Within DFT-PBE, Fe4SbAs3S4 in P1 (remark: doubtful: it includes the strain energy of another functional's geometry) is found to have an energy of mixing from FeSbS and FeAsS in the P21/c structure of 18.26 meV/atom.